{"compound": "Th₂N₂S", "space_group": "No. 164", "method": "DFT-r2SCAN", "highest phonon frequency [cm-1]": 610, "highest longitudinal phonon frequency at gamma [cm-1]": 609, "mean phonon frequency [cm-1]": 268, "Debye temperature of the mean phonon frequency [K]": 515, "widest phonon gap [cm-1]": 0, "zero point energy [meV/atom]": 49.9}